| formula | case | method | remark | result |
|---|---|---|---|---|
| bare Mo(110) slab | reaction [O]* + Mo(CO)6 → [O]Mo(CO)5* + CO at a full inhibitor layer of pivalic acid (bound by tBuCOOH → C5H9O* + O* + ½ H2; 2.6 per nm²), 1.54 nm² cell, gas at 10 Pa | transition-state theory on rev-vdW-DF2//r2SCAN+rVV10 | not checked against measurements; no saddle was found; the products lie above the transition state; with estimated vibrations | log10 of the forward rate per site in s⁻¹, ignoring the reverse reaction (250 °C) -12.3 |
| amorphous MoO₃ slab with a surface OH density of 4.1 per nm², modeling the native oxide on molybdenum | reaction aniline → C6H7N(H)* (in which the surface's O-H bond parts, with what it took from the surface in brackets), 1.46 nm² cell, gas at 10 Pa | transition-state theory on HSE06-D3(BJ)//r2SCAN+rVV10 | r2SCAN+rVV10 missed its lab check on sticking probabilities; an electron probably moves on adsorption; no saddle was found; one patch of a glass that a learned potential made; the adsorbed molecule is an ion | log10 of the forward rate per site in s⁻¹, ignoring the reverse reaction (250 °C) 4.4 |
| bare TiN(100) | reaction MoOCl4 → MoOCl3* + Cl* at a full inhibitor layer of pyridine (bound by pyridine → C5H4N* + ½ H2; 4.5 per nm²), less one molecule per cell,, 1.78 nm² cell, gas at 10 Pa | transition-state theory on r2SCAN+rVV10 | not checked against measurements; no saddle was found; the products lie above the transition state; with estimated vibrations | log10 of the forward rate per site in s⁻¹, ignoring the reverse reaction (400 °C) 4.1 |
| amorphous SiO2 with 4.1 OH per nm² | reaction O-H* + Mo(C6H6)2 → O-Mo(C6H6)(C6H6·H)* at a full inhibitor layer of (dimethylamino)trimethylsilane (bound by SiMe3(NMe2) + H* → SiC3H9* + C2H7N; 2.8 per nm²), less one molecule per cell,, 1.45 nm² cell, gas at 10 Pa | transition-state theory on rev-vdW-DF2//r2SCAN+rVV10 | not checked against measurements; a structure isn't fully relaxed; one patch of a glass that a learned potential made; the slab has a lower form; with estimated vibrations | log10 of the forward rate per site in s⁻¹, ignoring the reverse reaction (250 °C) -15.4 |
| bare W(110) slab | reaction MoO2Cl2 → MoO2Cl* + Cl* at a full inhibitor layer of trimethoxy(propyl)silane (bound by Si(nPr)(OMe)3 → SiC5H13O2* + CH2O* + ½ H2; 2.0 per nm²), 1.48 nm² cell, gas at 10 Pa | transition-state theory on optB88-vdW//r2SCAN+rVV10 | not checked against measurements; the adsorbed precursor is ionized, so this holds only at about one per cell; the inhibitors move aside, over an unknown barrier; with estimated vibrations | log10 of the forward rate per site in s⁻¹, ignoring the reverse reaction (400 °C) 4.2 |
| bare Cu(111) | reaction [C2H5O]* + MoCl5 → Cl* + [C2H5O]MoCl4* at a full inhibitor layer of ethanol (bound by EtOH → C2H5O* + ½ H2; 4.7 per nm²), 1.48 nm² cell, gas at 10 Pa | transition-state theory on r2SCAN+rVV10 | not checked against measurements; no saddle was found; the products lie above the transition state; with estimated vibrations | log10 of the forward rate per site in s⁻¹, ignoring the reverse reaction (400 °C) 4.1 |
| a-InGaZnO₄ (6.9 OH/nm²) | reaction MoO2Cl2 → MoO2Cl* + Cl* at a full inhibitor layer of (dimethylamino)trimethylsilane (bound by SiMe3(NMe2) + H* → SiC3H9* + C2H7N; 3.4 per nm²), less one molecule per cell,, 1.16 nm² cell, gas at 10 Pa | transition-state theory on r2SCAN+rVV10 | not checked against measurements; one patch of a glass that a learned potential made; the slab has a lower form; with estimated vibrations | log10 of the forward rate per site in s⁻¹, ignoring the reverse reaction (400 °C) 4.2 |
| GaN(0001) fully covered by OH and H₂O in a 3:1 ratio, one per top Ga site | reaction SiMe3(NMe2) → SiC5H15N(H)* (in which the surface's O-H bond parts, with what it took from the surface in brackets; SiMe3(NMe2) = (dimethylamino)trimethylsilane), 1.05 nm² cell, gas at 10 Pa | transition-state theory on rev-vdW-DF2//r2SCAN+rVV10 | this method missed its lab check on sticking probabilities; no saddle was found; the polar slab has an unscreened field; the slab has a lower form | log10 of the forward rate per site in s⁻¹, ignoring the reverse reaction (250 °C) 4.2 |